First-principles data

r²SCAN ΔSCF gives an In atom (with a share of the trapped electrons; neighbours O at 2.17, 2.19, 2.26, 2.30 and 2.31 Å; nearest metal In at 2.97 Å; 3.21 Å from the defect) at interstitial H (charge -1; as a hydroxyl; nearest metals Ga at 2.5 Å, Ga at 2.5 Å, Ga at 2.8 Å, Ga at 2.9 Å and In at 3.0 Å) in amorphous form of InGaZnO4 (remark: not checked against measurements; a learned potential made the glass; metals trap two of the electrons, and in HSE06 such forms are almost never as stable as charge +1; includes a lasting rearrangement of the glass; without the cell's charged background, about 0.2 eV higher per unit of positive charge) an In 3d core-level binding energy shift relative to the In average in the defect-free film of -0.15 eV. RPBE ΔSCF on r²SCAN+rVV10 geometries gives a Cl atom (in Cl3MoO; bonded to Mo, and to Al and Ru of the surface) of reacted MoOCl4 (split into Cl3MoO (on Al and Ru) and Cl (on Al and Ru)) on bare, unpassivated (110) RuAl (coverage 1.00 per nm²) (remark: not checked against measurements; other products may be lower) a chemical shift of the chlorine 2p3/2 binding energy relative to chlorine bonded to molybdenum in MoOCl4 vapour, corrected by adding the work function of the adsorbate-free surface of -2.53 eV.